Computed values

With transition-state theory on RPBE//r2SCAN+rVV10, we obtain for the reaction AsH3(g) + CH3* → AsH2* + CH4(g) (exchange with a surface group; the molecule's H atom bonds to the surface group's C atom, and the rest of the molecule stays on the surface) at a surface Ga atom on otherwise bare GaP(110) surface (a neighbouring P bears H, 1.25 nm² cell) (remark: not checked against measurements) a log10 of the rate of crossing the barrier in s⁻¹ (from the gas at 1 Torr, per free site, 400 °C) of -6.3, a log10 of the rate of crossing the barrier in s⁻¹ (from the gas at 1 Torr, per free site, 550 °C) of -4.9 and a log10 of the rate of crossing the barrier in s⁻¹ (from the gas at 1 Torr, per free site, 700 °C) of -3.8.
With DFT (PBEsol), we obtain for TiSi2 [Cmcm] (C49 structure, axes a < c < b, in shear on (001) along [100], other stresses relaxed) (remark: past the first instability in r2SCAN) a true shear stress (at 17.5% shear strain) of 18.8 GPa, a true shear stress (at 21% shear strain) of 18.9 GPa and a true shear stress (at 24.5% shear strain) of 18.5 GPa.
With r2SCAN+rVV10, we obtain for a Ge atom (in Cl3Ge; bonded to 3 Cl, and to Si of the surface) of reacted GeCl4 (split into Cl3Ge (on Si) and Cl (on Si)) on (2×1)-reconstructed Si(100) surface with one Si–OH and one Si–H per dimer, all Si–OH on the same side of the row (coverage 0.85 per nm²) (remark: the surface is metastable, as it has a lower form; includes a rearrangement of the slab; other products may be lower) a shortest bond length Ge-Cl of 2.15 Å, a longest bond length Ge-Cl of 2.19 Å, a bond length Ge-Si (to the surface) of 2.40 Å and a height above the adsorbate-free surface's top heavy atom of 0.8 Å.
Calculations on the reaction OH(surface) + HBr(g) → Br(surface) + H2O(g) on hydroxylated monoclinic ZrO2(001), with 7.5 bridging OH per nm², after replacing 7.5 OH per nm² by Br (1.07 nm² cell) with (RPA+rSE)@PBEsol//r2SCAN+rVV10 (remark: not checked against measurements; rSE may overbind here) yield a mean reaction energy (from zero up to this coverage) of 0.08 eV.
With r2SCAN on r2SCAN+rVV10 geometries, we obtain for a surface N atom (bonded to 2 Si, and to Si of the adsorbate; 0.3 Å below the adsorbate-free surface's top heavy atom) beside reacted trisilylamine (split into H6NSi3 (on N and Si) and 3 × H (on Si)) on adsorbate-free β-Si3N4(0001) (coverage 0.67 per nm²) (remark: the surface is metastable, as it has a lower form; other products may be lower) a Bader charge of N (ground state) of -2.29 e and a Bader charge of N (with the core hole, counting its charge) of -1.72 e.
With r2SCAN meta-GGA, we obtain for C on Al's site next to Y on Al's site in α-Al2O3 [R-3c] (charge +1) (remark: such values missed their lab check) an initial-state O 1s binding-energy shift from the perfect crystal (one atom 1.1 Å from the defect's centre) of 3.00 eV, an initial-state O 1s binding-energy shift from the perfect crystal (one atom 1.8 Å from the defect's centre) of -1.25 eV, an initial-state O 1s binding-energy shift from the perfect crystal (one atom 2.0 Å from the defect's centre) of 2.99 eV, an initial-state O 1s binding-energy shift from the perfect crystal (one atom 2.3 Å from the defect's centre) of 0.29 eV, an initial-state O 1s binding-energy shift from the perfect crystal (one atom 2.5 Å from the defect's centre) of -0.62 eV and an initial-state O 1s binding-energy shift from the perfect crystal (one atom 2.7 Å from the defect's centre) of 3.02 eV.
With r2SCAN meta-GGA, we obtain for F on O's site next to a vacancy of Hf in HfSiO4 [I41/amd] (charge -1, C1 symmetry, atom: the defect's O, with 1 O, 1 Si and 1 Hf as neighbours) an on-site force constant (stiffest axis, with all other atoms held) of 28.3 eV/Å², an on-site force constant (middle axis, with all other atoms held) of 22.0 eV/Å² and an on-site force constant (softest axis, with all other atoms held) of 6.17 eV/Å².
Calculations on the reaction Rh(EtCp)(chd)* → Rh(cyclo[C(CHCH3)CHCHCHCH])(chd)* + H* on Rh(211) precovered with 7.3 CO per nm² (1.78 nm² cell, chd: 1,3-cyclohexadiene) with harmonic transition-state theory on rev-vdW-DF2 (remark: this method missed its lab check on clean surfaces' barriers; may be too fast, as any rise to the separated fragments isn't counted) yield a log10 of the forward rate constant in s⁻¹ (200 °C) of 6.3, a log10 of the forward rate constant in s⁻¹ (300 °C) of 7.4, a log10 of the forward rate constant in s⁻¹ (400 °C) of 8.1 and a log10 of the reaction probability per collision from the gas (300 °C, if the layer doesn't block it) of 0.0.
Calculations on the reaction OH* + HCOOH → O2CH* + H2O (surface group's replacement) on hydroxylated monoclinic HfO2(-111), with 2.3 terminal OH and 2.3 bridging OH per nm² (1.31 nm² cell) with rev-vdW-DF2//r2SCAN+rVV10 (remark: not checked against measurements) yield a reaction energy (from the separated reactants to the separated products) of -0.64 eV, a reaction energy (from the separated reactants to the separated products, at the best site found) of -0.95 eV, a reaction energy (from the separated reactants to the adsorbed products, before desorption) of -1.59 eV and a desorption energy of the gaseous product of 0.95 eV.
Calculations on a N vacancy complexed with B substituting for Al (V_N–B_Al) in wurtzite aluminium nitride (charge +2, spin 1/2, about Cs symmetry, nucleus: Al with 3 N at 1.84 to 1.85 Å, with the most spin, mean of 2 alike) with r2SCAN on HSE06 geometries (remark: the isotropic part lacks core polarization) yield an isotropic ²⁷Al hyperfine coupling a of 114 MHz and an axial ²⁷Al hyperfine coupling b (A∥ = a + 2b) of 16.2 MHz.
With r2SCAN meta-GGA, we obtain for a Ga atom (bonded to 4 O; 3.49 Å from the defect) at an O vacancy holding two H (charge 0; as two H on metals; the missing O was bonded to 1 In, 1 Ga and 1 Zn; nearest metals Ga at 1.7 Å, Zn at 2.0 Å, In at 2.6 Å, Zn at 3.0 Å and In at 3.6 Å) in amorphous InGaZnO4 of low density (5.24 g/cm³) (remark: such values missed their lab check; a learned potential made the glass; includes a lasting rearrangement of the glass) a quadrupole coupling C_Q of ⁷¹Ga of 6.6 MHz and a field-gradient asymmetry η of 0.43.
Calculations on the reaction MoCp(CO)2(NO)* → MoCp(CO)2* + NO* on Mo(321) precovered with 10.8 NH per nm² (1.67 nm² cell) with rev-vdW-DF2 (remark: this method missed its lab check on clean surfaces' barriers; the surface itself rearranges; an adsorbed state may be short-lived; it may split as it lands; the barrier may be far too high, as the path may not begin at the reactant's lowest pose; only an estimate, as no saddle converged) yield an activation barrier from the adsorbed reactant of 0.79 eV.